We ran ωB97M-V//r2SCAN+rVV10 on the reaction SnCl3* + F* → Sn vacancy + SnFCl3(g) at a top Sn atom (originally bonded to 6 F) on SnF$_4$(001) (1.65 nm² slab cell) (remark: not checked against measurements; a state may be metastable) and found that its desorption energy of the etch product is 2.57 eV.

We ran r2SCAN+rVV10 on EtSH adsorbed on bare bixbyite In2O3(111) (intact molecule, surface coverage 0.56 nm^-2) (remark: at best metastable, as a reacted form is lower in r2SCAN+rVV10) and found that its shortest bond from adsorbate S to surface In is 2.81 Å, its shortest hydrogen bond (S-H···O, from the adsorbate's H to the acceptor) is 2.18 Å and its largest change in S-H bond length on adsorption is 0.022 Å.

When a pair made of boron replacing carbon and nitrogen replacing carbon ($\mathrm{B_{C}}$–$\mathrm{N_{C}}$) in 4H-SiC (4H polytype, charge +1, spin 1/2, on the hexagonal site of C and the quasi-cubic site of C, about C1 symmetry, nucleus: N with 4 Si at 1.89 to 1.91 Å, part of the defect, 3.09 Å from the atom with the most spin) is calculated with PBEsol on HSE06 geometries, the isotropic ¹⁴N hyperfine coupling a is -0.19 MHz, the axial ¹⁴N hyperfine coupling b (A∥ = a + 2b) is 0.34 MHz, the quadrupole coupling eQVzz/h of ¹⁴N is -0.31 MHz and the net spin on the atom (in its Voronoi cell) is 0.005 electrons.

We ran optB88-vdW//rev-vdW-DF2 on Co(CH$_2$CHCH) on Si-terminated CoSi$_2$(111) (remark: the same calculation in rev-vdW-DF2 missed its lab check) and found that its formation energy (against Co(s), CH4(g) and H2(g)) is 2.52 eV.

When an In atom (neighbours O at 2.12, 2.15, 2.17, 2.25 and 2.43 Å; H at 1.91 Å; nearest metal Zn at 3.01 Å; 1.91 Å from the defect) at an O vacancy holding two H (charge 0; as two H on metals; the missing O was bonded to 2 In and 1 Ga; nearest metals Ga at 1.7 Å, In at 2.0 Å, In at 2.4 Å, Ga at 3.3 Å and Zn at 3.8 Å) in amorphous InGaZnO4 of low density (4.75 g/cm³) is calculated with r2SCAN ΔSCF (remark: not checked against measurements; a learned potential made the glass), the core-level In 3d binding-energy shift (relative to its element's mean in the defect-free film) is -0.12 eV.

We ran r2SCAN-D4/SMD//B3LYP-D4 on Zn–O scission by HF$_2$⁻(aq) in a cluster model of In, Ga, Zn or Sn oxide such as IGZO or ITO (Zn(OH)(H$_2$O)$_2$–OIn(OH)$_2$(H$_2$O)) (extra explicit waters: 3, etchant: 1 M, path: new group binds to the metal first) (remark: this method missed its lab check; the metal has fewer neighbors than in many solids, so may react far more easily than its film; the metal may hold too few waters; ωB97M-V's barriers on metals are below measured ones; forms with a further bridge, which can be much lower, were left out) and found that its Gibbs energy barrier at 25 °C (largest rise from the reactants or any minimum reached first) is 38.6 kJ/mol and its log10 of the Eyring rate per bond in s⁻¹ (25 °C, 1 mol/L of etchant) is 6.0.

When a pair made of fluorine in an interstitial position and hydrogen in an interstitial position ($\mathrm{F_{i}}$–$\mathrm{H_{i}}$) in α-quartz SiO$_2$ (No. 154) (charge +1, spin 1/2, about C1 symmetry, nucleus: O with 2 Si at 1.62 Å, 2.86 Å from the atom with the most spin) is calculated with r2SCAN on HSE06 geometries (remark: HSE06, which gave the structure, may spread the hole too far; in a test radical the isotropic part was over 25% off the all-electron value), the isotropic ¹⁷O hyperfine coupling a is -5.95 MHz and the axial ¹⁷O hyperfine coupling b (A∥ = a + 2b) is -3.57 MHz.

When the gas-phase dissociation Hf(OiPr)4 → Hf(OiPr)3 + OiPr is calculated with PBE0-D3(BJ)//ωB97X-D3(BJ) (remark: not checked against measurements), the bond dissociation energy at 0 K is 5.01 eV.

We ran scalar-relativistic MP2 on the S + Sn system (two neutral atoms in free space) (zero of energy at infinitely separated atoms, lowest electronic state obtained) (remark: not checked against measurements) and found that its interaction energy (2 Å apart) is -4.477 eV.

We ran r2SCAN on an O atom (bonded to 3 In and 1 Zn; 3.65 Å from the defect) at an O vacancy holding two H (charge +2; as one H on metal and a hydroxyl; the missing O was bonded to 2 In, 1 Ga and 1 Zn; nearest metals Ga at 1.8 Å, In at 2.2 Å, Zn at 2.5 Å, In at 2.5 Å and In at 3.6 Å) in In-Ga-Zn oxide (amorphous, 2:3:1 metal atomic ratio) (remark: such values missed their lab check; a learned potential made the glass) and found that its quadrupole coupling C_Q of ¹⁷O is -2.22 MHz and its field-gradient asymmetry η is 0.08.

When the loss of one O atom from adsorbed MoO$_2$Br to the Mo(110) surface, leaving MoOBr* and O* is calculated with rev-vdW-DF2 (remark: the saddle has no imaginary mode on a rigid slab; the saddle is mainly another motion than the bond's breaking), the Mo-O distance in the transition state (breaking bond) is 2.27 Å, the net Bader charge on the adsorbate in the transition state is -1.98 e and the zero-point correction to the forward barrier is 0.00 eV.

We ran ωB97M-V/SMD//B3LYP-D4 with 12 explicit outer waters and a learned potential's vibrations on the aqueous conversion of [Pb(C2H4O7P2)(H2O)]²⁻ (seesaw, singlet, ligand bound by 3 phosphoryl O, protonated at alcohol O) to [Pb(C2H4O7P2)(H2O)3]²⁻ (square pyramidal, singlet, ligand bound by 2 phosphoryl O, protonated at alcohol O) (balanced by liquid water; ligand, in any protonation state: 1-hydroxyethane-1,1-diphosphonate) (remark: not checked against measurements; unsure by about 10 kJ/mol) and found that its standard Gibbs energy change at 25 °C is 4.0 kJ/mol.